Q: What does DFT-r2SCAN give for an O atom (neighbours In at 2.14 Å (which has 5 O), Zn at 2.16 Å (4 O), In at 2.23 Å (5 O), In at 2.28 Å (5 O); 2.33 Å from the defect) at interstitial H (charge 0; as H on metal; nearest metals Zn at 1.7 Å, In at 2.6 Å, In at 2.8 Å, In at 3.0 Å and Ga at 3.2 Å) in InGaZnO4 in a low-density amorphous state at 4.75 g/cm³ (remark: a learned potential made the glass; the structure isn't a minimum in HSE06; this form is never the stable one in HSE06)?
A: The A_iso(¹⁷O) is -28.4 MHz, the smallest-magnitude principal value of the ¹⁷O hyperfine tensor is -13.7 MHz, the oxygen-17 principal hyperfine parameter A of intermediate magnitude is -14.0 MHz and the ¹⁷O hyperfine principal value (largest in magnitude) is -57.5 MHz.

Q: What does PBEsol on HSE06 geometries give for a N self-interstitial in wurtzite GaN (charge 0, spin 1/2, about Cs symmetry, nucleus: Ga with 4 N at 1.92 to 1.95 Å, 4.56 Å from the atom with the most spin, mean of 2 alike)?
A: The ⁶⁹Ga quadrupole coupling constant is 5.13 MHz and the net spin within the atom's Voronoi cell is 0.002 electrons.

Task: estimate the PBE0-D3(BJ)/SMD//B3LYP-D4 result for the aqueous cleavage of the Si-Si bond of Si(OSiH3)(SiH3)(OH)-SiH3 (a cluster model of silicon with oxygen) by HF (3 further explicit waters, etchant at 1 mol/L, associative path) (remark: this method missed its lab check).
Answer: Gibbs energy change ΔG for forming the prereaction complex from the separated reactants at 25 °C 14.7 kJ/mol, G(adduct intermediate) − G(separated reactants) at 25 °C 52.7 kJ/mol, Gibbs free energy of TS2 (Si–Si cleavage with 3 H transfers) relative to the separated reactants at 25 °C 77.1 kJ/mol and free energy of the product complex with respect to the isolated reactants at 25 °C -93.2 kJ/mol

Q: What does HSE06-D3(BJ)//r2SCAN+rVV10 give for the ligand transfer F* + Si(CH3)4 → CH3* + SiF(CH3)3, which hands CH3 to a top Zr atom (originally bonded to 5 F and 3 O) on fluorinated monoclinic ZrO2(-111), with 18.0 F per nm² (1.33 nm² cell) (remark: not checked against measurements; other bonds change too; the product has a lower form; the starting site has a lower form; the surface is metastable, as it has a lower form)?
A: The net reaction energy including product desorption, relative to the separated reactants is 1.15 eV and the energy change on desorption of the gaseous product is 1.13 eV.